PtBa₂Ge (space group R3m, No. 160) by r²SCAN+rVV10 => bulk modulus B 19 GPa